First-principles data

Task: estimate the PET-OMAD-S+D3(BJ) (machine-learned potential) result for Cl<sub>6</sub>LuY in C2.
Answer: compression modulus 12 GPa

Task: estimate the DFT-PBEsol result for the (001) surface of rock-salt MgS in Fm-3m (15.5 Å film).
Answer: average nearest-neighbor distance 2.556 Å, film thickness t from the outermost nuclear positions 13.11 Å and minimum interatomic distance 2.496 Å

Q: What does PW91 give for IrNaO<sub>6</sub>Sr<sub>3</sub> in R-3c?
A: The net magnetic moment μ is 0.18 μB/atom.

Q: What does DFT-PBEsol give for B<sub>2</sub>K<sub>3</sub>O<sub>12</sub>Ta<sub>3</sub> in P-62m?
A: The calculated largest energy gap near the Fermi level is 2.733 eV and the calculated energy gap between occupied and unoccupied states is 2.733 eV.
When it is measured, the band gap is 4.0 eV (tungsten bronze).

Task: estimate the DFT-PBE result for an AlMnNiSi(110) slab in F-43m (4.0 Å film) (remark: doubtful).
Answer: near-Fermi-level density of states (DOS, window half-width ≈ 0.2 eV) 0.479 states/eV per atom and spin polarisation in the vicinity of the Fermi level -25.33 %

Task: estimate the MS2 result for a scheelite-type lead tungstate(001) slab (6.0 Å film).
Answer: electron affinity χ 3.47 eV

Q: What does DFT-PBEsol give for Ba2Ti2S5O in I4/mmm?
A: The near-Fermi-level density of states (DOS, window half-width ≈ 0.4 eV) is 0.249 states/eV per atom, the isotropic shear modulus μ (Hill approximation) is 48.89 GPa, the Young's modulus (Voigt–Reuss–Hill average) is 124.1 GPa, the maximum phonon frequency at Γ (simulation cell) is 502.9 1/cm, the Poisson's ratio ν<sub>H</sub> in the Hill approximation is 0.269 and the longitudinal acoustic velocity (polycrystalline average) is 5.836 km/s.

Task: estimate the GFN1-xTB (tight binding) result for CGeSi<sub>2</sub> in P6<sub>3</sub>mc.
Answer: volume per atom 16.6 Å³/atom

Task: estimate the DFT-r2SCAN result for a L21 AlNbRu<sub>2</sub>(110) slab (4.4 Å film).
Answer: vacuum work function 4.64 eV

Task: estimate the PBE0@PBE result for Ga3AlAs4 in Cm.
Answer: calculated lowest direct bandgap 2.178 eV
Experiment gives Ga0.75Al0.25As (alloy, F-43m) a band gap of 1.81 eV (film, 300 K, direct, reflectivity).

Q: What does DFT-PBE give for a Sn substitutional on Al (Sn<sub>Al</sub>) in T2-Al<sub>2</sub>C<sub>2</sub>Mg in P-3m1 (1 in 12)?
A: The calculated largest energy gap near the Fermi level is 1.657 eV and the calculated energy gap between occupied and unoccupied states is 0.000 eV.

Task: estimate the DFT-PBE result for the neutral Ge vacancy (V<sub>Ge</sub>) (4-fold site) in Ge<sub>2</sub>N<sub>4</sub>Si in Imma (28-atom cell) (remark: doubtful: the cell, or its vacuum, may be too small for this result).
Answer: calculated largest energy gap near the Fermi level 1.723 eV and calculated energy gap between occupied and unoccupied states 0.000 eV

Q: What does DFT-PBEsol give for a Mg substitutional on Li (Mg<sub>Li</sub>) in ordered Na<sub>0.5</sub>Li<sub>0.5</sub>NbO<sub>3</sub> in R3 (1 in 4)?
A: The ΔE<sub>sub</sub> is -0.28 eV.

Task: estimate the DFT-PBE result for ordered NiHf<sub>0.5</sub>Ti<sub>0.5</sub>O<sub>3</sub> in R3.
Answer: isotropic shear modulus μ (Hill approximation) 69.42 GPa, Young's modulus (Voigt–Reuss–Hill average) 182.6 GPa, largest single-site spin moment (m<sub>max</sub>) 1.548 μ_B, ΔE<sub>mix</sub> vs. R-3 NiTiO<sub>3</sub> and R-3 NiHfO<sub>3</sub> 1.026 meV atom⁻¹, Poisson's ratio ν<sub>H</sub> in the Hill approximation 0.315 and longitudinal acoustic velocity (polycrystalline average) 6.183 km/s

Task: estimate the optB88-vdW result for a neutral Se-on-Te antisite (site 4 of 7) in W4SeTe7 in Pm (24-atom cell).
Answer: calculated largest energy gap near the Fermi level 0.780 eV and calculated energy gap between occupied and unoccupied states 0.780 eV

Q: What does DFT-PBEsol give for a copper chromium disulfide(11-20) slab in R3m (6.9 Å film)?
A: The net magnetic moment μ is 0.75 μB/atom.